With r2SCAN+rVV10 with HSE06 band edges, we obtain for Gd on Al's site in GaAlSb2 [P-4m2] (an ordered alloy) a single stable charge state of the dopant of 0.00 e.

With DD-RSH-CAM, we obtain for Bi_As in Al2SbAs [P-4m2, tetragonal] (atomically ordered alloy) a single stable charge state of the dopant of 0.00 e.

With DD-RSH-CAM, we obtain for Cd_Zn in Zn4SeS3 [P-43m, cubic] (atomically ordered alloy) (remark: a further charge may be stable) a single stable charge state of the dopant of 0.00 e.

With DD-RSH-CAM, we obtain for indium-site erbium in Al<sub>3</sub>InP<sub>4</sub> [P-43m, no. 215] (alloy with an ordered atomic arrangement) a single stable charge state of the dopant of 0.00 e.

With HSE06, we obtain for Ca_Ge in alpha-GeSe a single stable charge state of the dopant of 0.00 e.

Calculations on La_Bi in rhombohedral Bi2Se3 with HSE06 (remark: this method missed its lab check) yield a single stable charge state of the dopant of 0.00 e.

With r2SCAN with HSE06 band edges, we obtain for N on As's site in Al8SbAs7 [F-43m] (an ordered alloy, on the 24g site with 4 Al neighbours at a mean 2.47 Å) a single stable charge state of the dopant of 0.00 e.

Calculations on Ir_As in As2Se3 [C2/m, monoclinic] (4i site, CN = 6 (Se), mean d = 2.68 Å) with r2SCAN+rVV10 with HSE06 band edges (remark: a further charge may be stable; this method missed its lab check) yield a single stable charge state of the dopant of 0.00 e.

Calculations on Ca_Cd in zincblende CdTe with r2SCAN+rVV10 with HSE06 band edges yield a single stable charge state of the dopant of 0.00 e.

With DD-RSH-CAM, we obtain for Gd on In's site in InAlP2 [P-4m2] a single stable charge state of the dopant of 0.00 e.

With HSE06, we obtain for Hf_Zr in polar orthorhombic ZrO2 (remark: a further charge may be stable) a single stable charge state of the dopant of 0.00 e.

Calculations on Bi_As in InAl3As4 [P-43m, cubic] (atomically ordered alloy) with HSE06 yield a single stable charge state of the dopant of 0.00 e.